First-principles data

We ran r2SCAN+rVV10 on Ba2IrN (space group I-42d, #122) and found that its real part of the dielectric function at 633 nm is -0.52 and its optical dielectric constant (imaginary part, 633 nm) is 8.4.